## Si2Cl6 on the Si-terminated TiSi2(111) slab (Strukturbericht C54, initial I adatom density 5.1 per nm²), in-plane cell area 1.36 nm²
rev-vdW-DF2 results
r(Cl–Si) within the adsorbate: 2.05 Å
Si–Si bond length in the adsorbate: 2.34 Å